Calculated properties

According to r2SCAN, ZnAl5As6 in P31m, no. 157 has an intermediate principal plasma energy normalized to the largest of 1, a solar absorptance α_s (flat surface) of 74 %, a light transmittance τ_v of a layer of thickness 200 nm under daylight illumination of 38 %, a Q_LSP (−ε′/ε″) at 555 nm of 0.00, a power reflection coefficient at 555 nm of 20 % and a reflectance difference between polarizations at 555 nm of 6 points. At the r2SCAN level, Sn2WSe2 in P63/mmc, no. 194 shows an intermediate principal plasma energy normalized to the largest of 1, a solar absorptance α_s (flat surface) of 41 %, a light transmittance τ_v of a layer of thickness 10 nm under daylight illumination of 34 %, a Q_LSP (−ε′/ε″) at 633 nm of 0.19, a power reflection coefficient at 633 nm of 59 % and a reflectance difference between polarizations at 633 nm of 27 points. At the r2SCAN level, Nb4N5 in I4/m shows an intermediate principal plasma energy normalized to the largest of 0.38, a solar absorptance α_s (flat surface) of 39 %, a light transmittance τ_v of a layer of thickness 10 nm under daylight illumination of 27 %, a Q_LSP (−ε′/ε″) at 633 nm of 0.26, a power reflection coefficient at 633 nm of 66 % and a reflectance difference between polarizations at 633 nm of 3 points. At the r2SCAN level, 1T-NbS2 in P-3m1 shows an intermediate principal plasma energy normalized to the largest of 1, a solar absorptance α_s (flat surface) of 55 %, a light transmittance τ_v of a layer of thickness 10 nm under daylight illumination of 61 %, a Q_LSP (−ε′/ε″) at 633 nm of 0.19, a power reflection coefficient at 633 nm of 46 % and a reflectance difference between polarizations at 633 nm of 34 points.